Simulation summary

- AuGeSb (space group P3m1, trigonal): PET-OMat-S (machine-learned potential) (remark: doubtful: it relaxed to a cell whose proportions differ from the given one's by over 8%; without LO-TO splitting) ω_max(Γ) 134 cm^-1
- Rh7Al (space group Fm-3m): GFN1-xTB (tight binding) (remark: without LO-TO splitting) ω_max(Γ) 277 cm^-1
- PbSi₄C₃Ge₂ (space group Cm, monoclinic): HSE06 formation enthalpy 0.4 eV/atom
- ordered Cs₀.₅Rb₀.₂₅K₀.₂₅I (space group Cmmm, orthorhombic): HSE06 incompressibility 9 GPa
- CdZnTe2 (space group Pmc21), +3% shear strain between [100] and [001]: r2SCAN lowest optical-branch frequency at the BZ center (negative for an imaginary mode) 31.27 cm^-1, average ε_∞ 7.535, directionally averaged long-wavelength refractive index 2.745
- SrSnN₂ (space group I4̄2d, tetragonal): PBEsol+D3(BJ) CBM effective mass 0.22 m_0
- YIn₂Cu₃O₆ (space group C2/m, monoclinic): PBEsol incompressibility 130 GPa
- Ti₂SeO (space group P6̄2m, hexagonal): PBEsol+DMFT largest screened d-shell local moment in the paramagnetic phase 0.063 Bohr magnetons, maximum equal-time d-shell moment 1.538 Bohr magnetons, quasiparticle mass enhancement 1.281
- caesium hexafluorohafnate (space group P3̄m1, trigonal): DD-r²SCANH theoretical minimum direct energy gap 12.73 eV
- NiRh₂ (space group Immm, orthorhombic), constrained to the IrRh₂ lattice: HSE12s theoretical bandgap energy 0.0 eV
- Ca₂AuSb (space group Fm3̄m, cubic): PBEsol formation enthalpy -0.9 eV/atom
- YHSe2 (space group Pmn21): optB88-vdW formation enthalpy -1.2 eV/atom
- CdGaAsS (space group R3m, rhombohedral): LDA θ_D from the mean sound velocity 286.1 K
- Sn₂PtS₆ (space group P3̄m1, trigonal): SCAN+rVV10 hole conductivity effective mass (directional harmonic mean) 1.898 m_0
- Hg4SeTe3 (space group Pm): PBEsol formation enthalpy -0.1 eV/atom
- SrSnTe₂ (space group R3̄m, rhombohedral): PBEsol (remark: doubtful) static dielectric constant κ 31